Calculated properties

GaAs (001) (beta2(2x4) reconstruction, otherwise clean), reaction C2H5* + H* → C2H6(g) (recombinative desorption) at a threefold atom at the trench's edge and the dimer atom that it bears (Ga-C2H5 and As-H), surface supercell of 2.55 nm²
functional: rev-vdW-DF2//r2SCAN+rVV10
remark: not checked against measurements; the surface rearranged as it relaxed
energy of reaction to the separated products: -0.11 eV
ΔE_rxn (adsorbed products, before desorption): -0.38 eV
desorption energy of the gaseous product: 0.26 eV

the reaction IrCl(CO)3* → IrCl(CO)2* + CO* on Ir(111) precovered with 15.5 Zn per nm², 1.03 nm² cell
functional: harmonic transition-state theory on rev-vdW-DF2
remark: this method missed its lab check on clean surfaces' barriers; the barrier may be too high, as the path starts above the reactants' lowest state; the path may rise further; only an estimate, as no saddle converged; may be too fast, as any rise to the separated fragments isn't counted; further bonds break past the saddle
log₁₀ of the surface reaction probability per collision from the gas phase at 300 °C: -4.7

buckled-dimer Si₀.₅Ge₀.₅(100)p(2×2) surface without adsorbates, C atom (bonded to 2 C and N) of intact adsorbed aniline, 0.82 nm⁻² coverage
functional: r2SCAN+rVV10
remark: one random arrangement of the alloy
interatomic distance between bonded C atoms: 1.39 Å
carbon–nitrogen bond length: 1.46 Å
height relative to the topmost heavy atom of the surface before adsorption: 2.0 Å

V_O near the Al₂SiO₅/GaN(0001) interface, depth 4.8 Å in a-Al₂SiO₅ from interface 2 with the N face (0001̄) of GaN, site with 3 Al neighbours
functional: r²SCAN
remark: one site in one model; one charge is only metastable; includes a wider rearrangement of the stack; not converged with the cell's size; a lower structure may be missing; the same calculation in HSE06 missed its lab check
E(+2/+1) − E_V, with E_V of GaN: 4.46 eV
E(+2/0) − E_V, with E_V of GaN: 3.46 eV

the transition state of the gas-phase protolysis Zr(CH3O)Cl3 + CH3OH → Zr(CH3O)2Cl2 + HCl, singlet path
functional: ωB97X-D3(BJ)
r_H–Cl (forming bond): 1.39 Å
H–Cl Mayer bond order (forming bond): 0.73

Langmuir–Hinshelwood step H₂O* + Cl* → HCl* + OH* on the (211) surface of Rh precovered with 5.6 Cl per nm², A = 1.07 nm²
functional: rev-vdW-DF2
remark: not checked against measurements
ΔE of reaction with adsorbates at infinite separation: 0.98 eV

luzonite Ga3AlAs4 (P-43m), W on Al's site, an ordered alloy, in the growth that favours it most, with chemical potentials relative to the elements of 0 eV for W and -1.09 eV for Al
functional: r2SCAN with HSE06 band edges
remark: not checked against measurements
formation energy (charge +3, Fermi level at VBM): 2.61 eV
formation energy (charge +1, Fermi level at VBM): 1.79 eV
formation energy (charge 0, Fermi level at VBM): 2.81 eV
formation energy (charge -1, Fermi level at VBM): 4.17 eV
formation energy (charge -2, Fermi level at VBM): 6.32 eV
midgap formation energy: 2.63 eV

monoclinic HfO₂ (#14), Ta_Hf–Hᵢ, charge +1, spin 1/2, about C1 symmetry, nucleus: Hf with 7 O at 2.04 to 2.24 Å, 3.37 Å from the atom with the most spin
functional: DD-PBE0 on HSE06 geometries
remark: this charge is never the stable one
∫(ρ↑ − ρ↓) dV over the atom's Voronoi cell: 0.011 electrons

the gas-phase reaction AlMeCl2(OH2) → AlMeCl2 + H2O
functional: a collision-limit estimate on CCSD(T)//PBE0-D3(BJ)
remark: not checked against measurements
log10 of an upper bound on the high-pressure rate constant in s⁻¹ at 200 °C: 7.0
log10 of an upper bound on the high-pressure rate constant in s⁻¹ at 300 °C: 8.8
log10 of an upper bound on the high-pressure rate constant in s⁻¹ at 400 °C: 10.0

aqueous cleavage of the Si-H bond of SiH2(NH2)-H (a cluster model of hydrogen-rich nitride or polysilazane) by water, 3 additional explicit water molecules, pure water, associative mechanism
functional: ωB97M-V/SMD//B3LYP-D4
remark: this method missed its lab check
electronic complexation energy (reactant complex minus separated reactants): -23.0 kJ/mol
electronic energy of the first transition structure (Si–O formation accompanied by 4 H transfers) measured from the reactants at infinite separation: 29.6 kJ/mol
ΔE_elec of the intermediate (adduct) vs. separated reactants: -61.3 kJ/mol
electronic energy of the second transition state relative to the separated reactants (Si-H breaks and 2 H transfers): 44.9 kJ/mol
electronic energy of the product complex relative to the isolated reactants: -119.4 kJ/mol

4H-SiC (P63mc), Nb on Si's site, 4H polytype, charge -1, spin 1, on the quasi-cubic site of Si, about C3v symmetry, nucleus: Si with 4 C at 1.88 to 1.90 Å, 4.52 Å from the atom with the most spin, mean of 3 alike
functional: HSE
remark: the isotropic part lacks core polarization
smallest-magnitude principal value of the ²⁹Si hyperfine tensor: -2.55 MHz
intermediate-magnitude principal value of the ²⁹Si hyperfine tensor: -2.58 MHz
²⁹Si HF tensor principal value A_ii (largest in magnitude): -2.93 MHz

Al (#225), indium impurity atom on the (111) facet, stepped (332) slab, no reconstruction, step type: B (close-packed, triangular microfacet), terrace width: 13.1 Å, coverage: 1 In per 8.5 Å of step, adatom site: terrace hcp
functional: GGA-PBEsol
height relative to the unrelaxed terrace: 2.38 Å
minimum In-Al distance: 2.92 Å

amorphous InGaZnO_x (In/Ga/Zn molar ratio 1/2/1), Zn atom (neighbours O at 1.90, 2.00, 2.01 and 2.08 Å; nearest metal Ga at 2.79 Å; 2.09 Å from the defect) at an O vacancy (charge +2; the missing O was bonded to 1 In and 2 Zn; nearest metals Zn at 2.0 Å, In at 2.0 Å, Zn at 2.1 Å, Ga at 3.5 Å and In at 3.7 Å)
functional: HSE06 ΔSCF on r2SCAN geometries
remark: not checked against measurements; a learned potential made the glass; includes a lasting rearrangement of the glass; without the cell's charged background, about 0.2 eV higher per unit of positive charge
ΔBE(Zn 2p) relative to the Zn mean in the defect-free film: 0.95 eV

interstitial hydrogen near the interfaces of SiO₂ with the two polar faces of Al₀.₂₅Ga₀.₇₅N, amorphous SiO₂ on Al₀.₂₅Ga₀.₇₅N(0001) (metal polarity), interface 1, 1.5 Å into the SiO₂, with 1 O bond(s) at charge +1 and 1 Ga bond(s) at charge -1
functional: HSE
remark: one site in one model; a metastable level; the H stays a proton, with its electrons on the stack's own atoms; this method missed its lab check
(0/-1) charge transition level above the a-SiO₂ VBM: 2.66 eV
energy from the 0/-1 transition level up to the amorphous SiO₂ CBM: 4.81 eV

gas-phase protolysis Pt(CH3)(NH2)(cod) + NH3 → Pt(NH2)2(cod) + CH4, cod: 1,5-cyclooctadiene
functional: PW6B95-D3(BJ)//ωB97X-D3(BJ)
remark: the same calculation in ωB97M-V missed its lab check on activation energies
activation enthalpy at 298 K relative to the separated reactants on the singlet surface: 188.9 kJ/mol

Mo (Im-3m), (210) surface, 15.5 Å slab, with a stepped cut in a cell of 3.15 × 14.09 Å, for the Mo atom 1.29 Å below the outermost atom
functional: r²SCAN
remark: r2SCAN probably overstates the clean faces' magnetism
partial charge from Bader analysis: -0.10 e
closest Mo–Mo separation: 2.634 Å

bimolecular gas-phase insertion step GeH₂ + SiH₂I₂ → GeH₃SiHI₂
functional: transition-state theory with Eckart tunneling on CCSD(T)//ωB97X-D3(BJ)
remark: the same calculation in ωB97M-V missed its lab check on rates; part of the path wasn't followed, so the barrier may be higher; overstated, as the saddle lies below the reactants; may be far slower at low pressure; its basis overbinds saddles with such heavy atoms, so the barrier is probably too low
decadic logarithm of the reaction rate constant in cm³ per molecule per second at 100 °C in the high-pressure limit: -10.3
decadic logarithm of the reaction rate constant in cm³ per molecule per second at 200 °C in the high-pressure limit: -10.9
decadic logarithm of the reaction rate constant in cm³ per molecule per second at 300 °C in the high-pressure limit: -11.4
decadic logarithm of the reaction rate constant in cm³ per molecule per second at 400 °C in the high-pressure limit: -11.6

amorphous In-Ga-Zn oxide (In:Ga:Zn = 2:3:1), In atom (bonded to 5 O at 2.07 to 2.23 Å) (the lower in coupling of 2 such), defect-free, quenched sample 4
functional: LAK on r2SCAN geometries
remark: such values missed their lab check, which had only other elements; a learned potential made the glass; the sign means little, as η is near 1
¹¹⁵In quadrupolar coupling constant C_Q: 188 MHz

surface step Ni(CO)₄(ads) → Ni(CO)₃(ads) + CO(ads) on Al/Ni-terminated NiAl(110) with a preadsorbed CO coverage of 6.4 nm⁻², A = 0.94 nm²
functional: optB88-vdW//rev-vdW-DF2
remark: the same calculation in rev-vdW-DF2 missed its lab check on clean surfaces' barriers; the clean surface was searched harder than the layer; it binds differently on the clean surface; the clean surface's value is doubtful
difference in gas-referenced transition-state energy between the covered and clean surfaces (covered − clean): 1.63 eV

wurtzite GaN, B_Ga–In_Ga, charge state 0
functional: r²SCAN
remark: such values missed their lab check
initial-state N 1s core-level binding-energy shift relative to the perfect crystal (single atom 3.6 Å from the defect center, lower value of the 2 inequivalent sites at that distance): -0.14 eV
N 1s BE shift vs. defect-free bulk in the initial-state approximation (single atom 3.6 Å from the defect centre, higher-valued of 2 environments at this distance): 0.14 eV
N 1s XPS binding energy shift from the pristine host (initial-state approximation, one atom 4.0 Å away from the defect center): 0.12 eV

α-cristobalite SiO2(101) with 4.9 single silanols per nm², C atom (in CH2Zn; bonded to 2 H and Zn) of the adsorbed product of the step O-ZnMe* + H → O-Zn(CH2)* + H2 (earlier: ZnMe2 binds at O-H and loses Me as CH4), coverage 0.61 per nm²
functional: r2SCAN ΔSCF on r2SCAN+rVV10 geometries
remark: not checked against measurements; the product may have lower forms; less sure, as electrons probably drifted into a level that the hole pulls down; about the mean of a spin-split line
core-level C 1s binding-energy shift (relative to C bonded to 3 H and Zn in gaseous ZnMe2): 0.54 eV
final-state (screening) part of the C 1s shift (relative to C bonded to 3 H and Zn in gaseous ZnMe2): -0.54 eV

interstitial Si near the interface of SiO2 on Si3N4, 2.3 Å into the amorphous Si3N4 from interface 1, bonded to 2 N at charge +2, bonded to 1 N + 3 Si at charge -2, Fermi level at the VBM of amorphous Si3N4, against Si
functional: r²SCAN
remark: one site in one model; its rebonding leaves an atom further out short of a bond; not checked against measurements
E^f (q = +1): 0.50 eV

CH₂OH on PF₃-precovered Ru(0001) (2.9 PF₃/nm²), A = 1.02 nm²
functional: rev-vdW-DF2
remark: this method missed its lab check on clean surfaces
formation energy E_f with respect to gaseous CH₄, H₂O and H₂: 0.69 eV
E_ads − E_ads(clean surface), positive if weaker: -0.09 eV

HfZrO4 (Pc), Sc on Hf's site next to Sc on Hf's site, polar orthorhombic phase, Hf and Zr in alternate (001) planes, charge -1, spin 1/2, about C1 symmetry
functional: DD-PBE0 on HSE06 geometries
remark: this charge is never the stable one
sum of Hf atomic spin populations: 0.00 electrons
sum of O atomic spin populations: 1.04 electrons
sum of Sc atomic spin populations: -0.02 electrons
sum of Zr atomic spin populations: -0.02 electrons